Calculated properties

Calculations on a vacancy on the cesium sublattice in CsTmZnSe<sub>3</sub> (Cmcm) with r2SCAN+rVV10 with HSE06 band edges (remark: further charges may be stable) yield a no. of unpaired electrons for defect charge 0 of 1 and a no. of unpaired electrons for defect charge -1 of 0.00.